formula & space group & case & functional & remark & result \\
\hline
amorphous indium-gallium oxide (3:1 In:Ga) & - & In atom (neighbours O at 2.09, 2.17, 2.18, 2.22, 2.23 and 2.30 Å; nearest metal In at 3.22 Å; 7.03 Å from the defect) at an O vacancy holding one H (charge 0; as H on metal; the missing O was bonded to 2 In and 2 Ga; nearest metals Ga at 2.0 Å, In at 2.3 Å, Ga at 2.4 Å, In at 2.4 Å and Ga at 3.4 Å) & LAK on r²SCAN geometries & not checked against measurements; a learned potential made the glass; it may ionize in a larger cell; the isotropic part lacks core polarization; this form is never the stable one in HSE06 & isotropic hyperfine interaction with the indium-115 nucleus 51.2 MHz; A_min(¹¹⁵In) (hyperfine principal value of smallest magnitude) 50.7 MHz; ¹¹⁵In A-tensor principal value (middle by absolute value) 51.1 MHz; principal hyperfine parameter A_ii of ¹¹⁵In (largest in magnitude) 52.0 MHz \\
a-InGaZnO (In:Ga:Zn = 1:3:6) & - & O atom (bonded to 4 Zn; 2.71 Å from the defect) at an O vacancy holding one H (charge -1; as H on metal; the missing O was bonded to 2 Ga and 2 Zn; nearest metals Ga at 1.8 Å, Ga at 2.2 Å, Zn at 2.4 Å, Zn at 2.6 Å and Zn at 2.9 Å) & LAK on r²SCAN geometries & such values missed their lab check; a learned potential made the glass; metals trap two of the electrons, and in HSE06 such forms are almost never as stable as charge +1 & ¹⁷O quadrupole coupling C_Q (eQV_zz/h) -2.61 MHz \\
gas-phase reaction ZrCp(NMe2)3 + HF → ZrF(NMe2)3 + CpH & - & - & CCSD(T)//PBE0-D3(BJ) & not checked against measurements; the barrier from the reactants' complex may be much higher & enthalpy of activation at 298 K (one step, relative to separated reactants) 44.6 kJ mol⁻¹ \\
diamond cubic Si & Fd3̄m & Cr-Ge pair (Crᵢ–Ge_Si), charge +1, spin 5/2, about C2v symmetry, nucleus: Si with 3 Si at 2.33 to 2.41 Å, 1 Ge at 2.46 Å and 1 Cr at 2.49 Å, 2.49 Å from the atom with the most spin, mean of 2 alike & DD-PBE0 on HSE06 geometries & the isotropic part lacks core polarization & isotropic part of the ²⁹Si hyperfine tensor 6.88 MHz; A_dip(²⁹Si) (A∥ = A_iso + 2A_dip) 0.91 MHz \\
first intermediate in the aqueous oxidation of the Si-Si bond of Si(SiH3)F2-SiH3 (a cluster model of silicon) by HO2⁻ & - & 3 further explicit waters, etchant at 1 mol/L, multistep oxidation; at this point: adduct & B3LYP-D4/C-PCM & - & silicon–silicon separation along the bond to the leaving group 2.350 angstrom; new-bond length d(Si–O) 2.010 angstrom; ∠(new ligand–central atom–leaving group) 87 deg \\
epitaxial Fe strained to the in-plane lattice of Au(100) & - & 3 ML thick & r²SCAN+rVV10 & - & electronic work function (EWF) 3.79 eV; shortest distance between the first layer and substrate Au atoms 2.68 angstrom; net atomic charge from Bader analysis, per first-layer atom 0.40 e; surface-layer spin moment per atom, magnitude, from Hirshfeld analysis 3.24 Bohr magnetons; surface d-band center vs. E_F, top layer -1.65 eV \\
LiNbO3-type LiTaO₃ & - & Zn-on-Li substitution (Zn_Li) & HSE06 & a less sure level; may be too deep; the host's gap is unsure; this method missed its lab check & charge-state transition level (1+/0) referenced to the VBM 5.24 eV; charge-state transition level (1+/0) under the CBM 0.24 eV \\
V & Im-3m & N trapped at a vacancy, N next to 5 V, including the vacancy's formation, N taken from NH3 with release of H2 & r²SCAN+rVV10 on rescaled r²SCAN geometries & not checked against measurements; run without spin, though r2SCAN would give the crystal moments; a site further from the vacancy may bind it more & E_sol (no ZPE) 0.43 eV; solution energy with zero-point vibrational energy (ZPVE) evaluated at the r2SCAN level 0.01 eV \\
Al₃Ir & P6₃/mmc & Al interstitial (Alᵢ), Al-Al dumbbell on the Al site, approximately along ⟨110⟩ & r2SCAN & the crystal distorts easily, so it may depend on the cell & Ω_rel (supercell size: 144 sites) 13.4 Å3 \\
gas-phase electron-impact dissociative ionization e + OsH₂ → OsH⁺ + H + 2e & - & - & B2GP-PLYP-D3(BJ)//ωB97X-D3(BJ) & not checked against measurements & thermodynamic threshold energy at 0 K 10.95 eV \\
gaseous SiHClI2⁺ & - & doublet, rearranged, cation of: chlorodiiodosilane & ωB97X-D3(BJ) & - & net Hirshfeld spin population at the Cl site 0.00; integrated spin density on each I atom (Hirshfeld partitioning) 0.50 \\
amorphous gallium-zinc oxide (1:2 Ga:Zn) & - & Zn atom (bonded to 4 O; 3.49 Å from the defect) at an O vacancy (charge 0; the missing O was bonded to 2 Ga and 1 Zn; nearest metals Ga at 1.6 Å, Ga at 1.6 Å, Zn at 2.9 Å, Zn at 3.4 Å and Zn at 3.4 Å) & r2SCAN & such values missed their lab check; a learned potential made the glass; includes a lasting rearrangement of the glass & electric quadrupole interaction constant C_Q(⁶⁷Zn) -20.0 MHz; EFG tensor asymmetry 0.21 \\
gaseous BH(NH2)⁻ & - & anion of: amidohydridoboron & ωB97M-V//ωB97X-D3(BJ) & more diffuse functions might bind the anion more; the ion is at best metastable & 2S+1 (ground state) 1 \\
the aqueous equilibrium [Ti(OH)(H2O)5]²⁺ ⇌ [Ti(OH)2(H2O)4]⁺ + H⁺ & - & - & r²SCAN-D4/SMD//B3LYP-D4 with 12 explicit outer waters & the same calculation in ωB97M-V/SMD missed its lab check; the method's mean absolute error on like measurements is 2.6 log units & ionisation constant pKa at 25 °C 2.0 \\
gas-phase dissociation tBuCOOH⁺ → (CH3)3CCO + OH⁺ & - & parent molecule: pivalic acid & ωB97M-V//ωB97X-D3(BJ) & not checked against measurements & ΔE_diss(0 K) 7.76 eV \\
4H-SiC & P63mc & interstitial Ir, net spin 1 μB at charge 0 and 0 μB at charge -1 & HISS + one-dimensional multiphonon theory with HSE06 coupling & such values missed their lab check badly, and real capture can be far faster & direct MPE electron capture cross section at 300 K (initial charge 0) 1.3e-17 cm² \\